Simulation summary

Compound, Symmetry, System, Theory, Remark, Result
HfZrO₄, Pc, "substitutional scandium on the hafnium site complexed with substitutional yttrium on the zirconium site (Sc_Hf–Y_Zr), polar orthorhombic phase, Hf and Zr in alternate (001) planes, charge -1, spin 1/2, about C1 symmetry, nucleus: O with 1 Sc at 2.12 Å, 1 Hf at 2.17 Å and 1 Y at 2.37 Å, with the most spin", r²SCAN on HSE06 geometries, this charge is never the stable one; in a test radical the isotropic part was over 25% off the all-electron value, ¹⁷O A_iso -84.8 MHz; anisotropic part b of the ¹⁷O hyperfine interaction (A∥ = a_iso + 2b) -105 MHz
cubic Y₂O₃, Ia3̄, "substitutional calcium on the yttrium site complexed with substitutional zirconium on the yttrium site (Ca_Y–Zr_Y), charge -1, spin 1/2, on the Y site with 6 O at a mean 2.28 Å and the Y site with 6 O at a mean 2.28 Å, about C1 symmetry, nucleus: Zr with 6 O at 2.14 to 2.29 Å, part of the defect and with the most spin", HSE06 hybrid DFT, hardly checked against measurements for such a metal; the isotropic part lacks core polarization, ⁹¹Zr dipolar hyperfine term T (A∥ = a_iso + 2T) -9.61 MHz